| crystal | symmetry | case | method | remark | result |
|---|---|---|---|---|---|
| tellurium dioxide | No. 46 | - | DFT (r2SCAN) | - | strongest infrared line 571 cm-1; strongest infrared line's intensity 846 km/mol; total infrared intensity 3501 km/mol; highest polar longitudinal frequency 816 cm-1 |
| CDy2N2O2 | P-3m1, no. 164 | electrons as charge carriers | hybrid DFT (HSE06) | - | Seebeck coefficient at 900 K (doping 1e+18 per cm³) -616 μV/K; Seebeck coefficient at 900 K (doping 1e+19 per cm³) -418 μV/K; Seebeck coefficient at 900 K (doping 1e+20 per cm³) -230 μV/K; Seebeck coefficient at 900 K (doping 1e+21 per cm³) -104 μV/K |
| CrCuMnS$_{4}$ | No. 74 | at 600 kelvin | DFT (r2SCAN) | metallic, and in good metals electrons carry most of the heat; the lattice part leaves out scattering by electrons, so may be too high | lattice thermal conductivity 6.8 W/(m K); isotopically pure lattice thermal conductivity 6.8 W/(m K); lattice thermal conductivity in 100 nm grains 3.8 W/(m K); lattice thermal diffusivity 2.9 mm²/s; isochoric heat capacity 2.36 MJ/(m³ K); heat capacity weighted anharmonic linewidth percent of frequency 2.2 |
| AgS$_{6}$Ti$_{3}$ | No. 163 | - | DFT (r2SCAN) | - | calculated band gap 0.00 eV |
| CuInSTe | No. 24 | holes | r2SCAN + spin-orbit coupling | The undoped crystal's own electrons and holes change the coefficient by 10 μV/K or more up to 10¹⁸ per cm³ at 300 K, up to 10¹⁹ at 600 K and up to 10²⁰ at 900 K, and the second set's often at heavier doping and lower temperature too. Those values, of which some even have their sign reversed, hang on the gap, and on giving electrons and holes the same relaxation time. r2SCAN usually makes a gap too narrow. HSE06 gives these bands a gap of 0.71 eV | Seebeck coefficient at 900 K (doping 1e+18 per cm³) -85 μV/K; Seebeck coefficient at 900 K (doping 1e+19 per cm³) 16 μV/K; Seebeck coefficient at 900 K (doping 1e+20 per cm³) 278 μV/K; Seebeck coefficient at 900 K (doping 1e+21 per cm³) 150 μV/K |
| δ-yttrium sesquisulfide | - | at 300 kelvin | DFT (r2SCAN) | - | median free path (heat carriers) 43 nm; median speed (heat carriers) 2.7 km/s; median lifetime (heat carriers) 14 ps |
| WO3 | Pbcn | holes | HSE06 + spin-orbit coupling | - | Seebeck coefficient at 600 K (doping 1e+18 per cm³) 833 μV/K; Seebeck coefficient at 600 K (doping 1e+19 per cm³) 635 μV/K; Seebeck coefficient at 600 K (doping 1e+20 per cm³) 437 μV/K; Seebeck coefficient at 600 K (doping 1e+21 per cm³) 242 μV/K |
| Al$_{3}$Co$_{3}$Ga | No. 166 | - | DFT (r2SCAN) | - | formation energy -0.35 eV per atom |
| AuCu3-type In$_{3}$Sc | - | - | DFT (r2SCAN) | - | plasma energy 6.3 eV; root mean square Fermi speed 0.79 ×10⁶ m/s; coupling weighted logarithmic mean phonon energy 12 meV; coupling weighted root mean square phonon energy 15 meV; lambda times mean square phonon energy 130 meV²; phonon energy below which half of lambda lies 13 meV |
| K$_{6}$MgO$_{4}$ | No. 186 | at 300 kelvin | DFT (r2SCAN) | - | lattice thermal conductivity within one 100 nm grain (a) 1.4 W/(m K); lattice thermal conductivity within one 100 nm grain (b) 1.4 W/(m K); lattice thermal conductivity within one 100 nm grain (c) 1.6 W/(m K) |
| CaGeO$_{5}$V | No. 15 | - | r2SCAN+U and HSE06 | has imaginary modes | electronic permittivity 4.32; refractive index 2.08; birefringence 0.306; reflectance below the gap 0.123; electronic polarisability 11.9 Å³ per formula unit; highest polar longitudinal frequency 885 cm-1 |
| AgIn$_{5}$S$_{4}$Se$_{4}$ | No. 111 | - | DFT (r2SCAN) | - | refractive indices for light polarised (across c) 2.571; refractive indices for light polarised (along c) 2.552 |
| hafnium pentatelluride | No. 63 | at 600 kelvin | r2SCAN+rVV10 | - | lattice thermal conductivity 1.1 W/(m K); isotopically pure lattice thermal conductivity 1.1 W/(m K); lattice thermal conductivity in 100 nm grains 0.91 W/(m K); lattice thermal diffusivity 0.88 mm²/s; isochoric heat capacity 1.22 MJ/(m³ K); heat capacity weighted anharmonic linewidth percent of frequency 3.4 |
| CoFeAlO4 | P4122 | - | r2SCAN+U | - | vibrational free energy (50 K) 74 meV/atom; vibrational free energy (100 K) 74 meV/atom; vibrational free energy (200 K) 68 meV/atom; vibrational free energy (298 K) 55 meV/atom; vibrational free energy (600 K) -17 meV/atom; vibrational free energy (1000 K) -168 meV/atom |
| BiCa$_{4}$SSb | No. 107 | holes | HSE06 + spin-orbit coupling | - | Seebeck coefficient at 600 K (doping 1e+18 per cm³) 471 μV/K; Seebeck coefficient at 600 K (doping 1e+19 per cm³) 281 μV/K; Seebeck coefficient at 600 K (doping 1e+20 per cm³) 128 μV/K |
| CGa$_{4}$O$_{4}$ | No. 36 | at 600 kelvin | DFT (r2SCAN) | - | lattice thermal conductivity within one 100 nm grain (a) 6.4 W/(m K); lattice thermal conductivity within one 100 nm grain (b) 3.4 W/(m K); lattice thermal conductivity within one 100 nm grain (c) 4.5 W/(m K) |